Calculations on the copper tin oxide CuSnO2 (P4mm) with DFT (LDA) yield a volume of 14.7 Å³ per atom. Calculations on the niobium iron germanide Nb2Fe3Ge (P6_3/mmc) with DFT-PBE yield a calculated E_CBM − E_VBM over the mesh k-points only (may exceed the true E_g, taken as 0 if below 0.1 eV) of 0.00 eV. Calculations on the zinc platinum arsenide ZnPtAs2 (R3m) with DFT-r2SCAN yield a DOS near E_F (about ±0.2 eV) of 0.500 states/eV per atom and a ⟨v_F⟩ of 5.895 10⁵ m/s. Calculations on the gallium aluminum nitride Ga6AlN7 (C2/m) with DFT-PBE yield a heat of formation of -0.13 eV per atom.